Computed values

1. bixbyite In2O3, pair made of molybdenum on the indium site and magnesium on the indium site, charge +1, spin 1/2, on the In site with 6 O at a mean 2.18 Å and the In site with 6 O at a mean 2.19 Å, about C1 symmetry, nucleus: In with 6 O at 2.12 to 2.29 Å, 3.34 Å from the atom with the most spin: r2SCAN on HSE06 geometries (remark: the sign means little, as η is near 1) ¹¹⁵In nuclear quadrupole coupling constant -109 MHz
2. Pt(111) with adsorbed CH2NH2: rev-vdW-DF2 smallest bond length between C of the adsorbate and Pt of the surface 2.07 Å, smallest bond length between N of the adsorbate and Pt of the surface 2.13 Å, d_C–H of the adsorbed species 1.10 Å, d_C–N of the adsorbed species 1.48 Å, d_N–H of the adsorbed species 1.02 Å
3. gas-phase dissociation Sc(NEtMe)2(OH)⁻ → Sc(NEtMe)2⁻ + OH: ωB97M-V//ωB97X-D3(BJ) (remark: not checked against measurements) 0 K dissociation energy 5.14 eV
4. gas-phase dissociative electron attachment e⁻ + Zr(GeH3)(NMe2)3 → Zr(NMe2)3 + GeH3⁻: B2GP-PLYP-D3(BJ)//ωB97X-D3(BJ) (remark: not checked against measurements) thermodynamic energy threshold E_thr at 0 K 1.56 eV